Simulation summary

yttrium iridium germanide (YIrGe) (Pnma) (r2SCAN-relaxed structure, b < a < c) was studied in GGA-PBEsol, where its Sharvin conductance per unit area through the (001) plane equals 0.243 ×10¹⁵ S/m², its Sharvin conductance per unit area through the (100) plane equals 0.233 ×10¹⁵ S/m², its Sharvin conductance per unit area through the (010) plane equals 0.298 ×10¹⁵ S/m², its Sharvin conductance per unit area through the (110) plane equals 0.285 ×10¹⁵ S/m², its Sharvin conductance per unit area through the (101) plane equals 0.244 ×10¹⁵ S/m² and its Sharvin conductance per unit area through the (011) plane equals 0.311 ×10¹⁵ S/m².
Ti(CH$_{3}$)Cl$_{3}$(ads) + AlH$_{2}$(ads) → Ti(CH$_{3}$)Cl$_{2}$(ads) + AlH$_{2}$Cl(ads) on Al-terminated γ-TiAl(110) was studied in harmonic transition-state theory on RPBE//rev-vdW-DF2 (remark: a bond is so stretched that an adsorbate may be little more than its pieces; may include the slab's own magnetism), where its log10 of the reverse rate constant in s⁻¹ at 300 °C, per site at unit coverages equals 8.0.
Within ωB97M-V//ωB97X-D3(BJ), the ionizing electron–HfCl$_{3}$(OH) collision in the gas phase that yields the HfCl$_{3}$ cation, a neutral OH fragment and 2 free electrons (remark: not checked against measurements) is found to have a thermochemical reaction threshold ΔE(0 K) of 13.56 eV.
Within ωB97M-V/SMD//B3LYP-D4 with 12 explicit outer waters and a learned potential's vibrations, the aqueous conversion of [MoF(OH)3(H2O)2] (octahedral, triplet) to [MoF(OH)3(H2O)] (trigonal bipyramidal, triplet) (water in the balanced reaction taken as liquid) (remark: not checked against measurements; unsure by about 10 kJ/mol) is found to have a standard ΔG at 25 °C of 19.0 kJ mol⁻¹.
An O atom (bonded to 3 In; 3.39 Å from the defect) at interstitial H (charge +1; as a hydroxyl; nearest metals In at 2.5 Å, In at 2.7 Å, In at 2.7 Å, Ga at 2.8 Å and Ga at 2.9 Å) in amorphous In-Ga oxide (In:Ga = 3:1) was studied in r²SCAN (remark: such values missed their lab check; a learned potential made the glass; includes a lasting rearrangement of the glass), where its ¹⁷O quadrupolar coupling constant C_Q equals 4.63 MHz and its quadrupolar asymmetry parameter η$_{Q}$ equals 0.32.
A Zn atom (bonded to 4 O; 3.69 Å from the defect) at interstitial H (charge -1; as H on metal; nearest metals In at 1.8 Å, In at 2.9 Å, Zn at 3.3 Å, In at 3.4 Å and Zn at 3.5 Å) in underdense amorphous InGaZnO$_{4}$ of density 5.24 g/cm³ was studied in r²SCAN (remark: such values missed their lab check; a learned potential made the glass; usually not the lowest form at this charge), where its ⁶⁷Zn quadrupole coupling constant (C_Q) equals 20.2 MHz and its quadrupolar asymmetry parameter η$_{Q}$ equals 0.52.
Within ωB97M-V/C-PCM//B3LYP-D4, the aqueous cleavage of the Si-O bond of C8H24O4Si4 (SMILES C[Si]1(C)O[Si](C)(C)O[Si:1](C)(C)[O:2][Si](C)(C)O1, between its mapped atoms) by acid hydrolysis with H3O⁺ (adduct-free direct alternative to the lowest reaction path identified, at 1 M etchant with 3 more explicit waters) (remark: this method missed its lab check; probably too high, as the hydronium must stay beside the bond) is found to have a Gibbs free energy barrier at 25 °C (largest rise from the reactants or any preceding minimum) of 102.7 kJ mol⁻¹.
An O atom (bonded to 1 Ga and 2 Zn; 2.50 Å from the defect) at an O vacancy holding one H (charge -1; as H on metal; the missing O was bonded to 1 In, 2 Ga and 1 Zn; nearest metals Ga at 1.7 Å, Ga at 1.7 Å, Zn at 1.9 Å, In at 2.6 Å and Ga at 3.2 Å) in amorphous In-Ga-Zn oxide (In:Ga:Zn = 1:3:6) was studied in LAK on r²SCAN geometries (remark: such values missed their lab check; a learned potential made the glass; metals trap two of the electrons, and in HSE06 such forms are almost never as stable as charge +1), where its ¹⁷O quadrupolar coupling constant C_Q equals 4.60 MHz.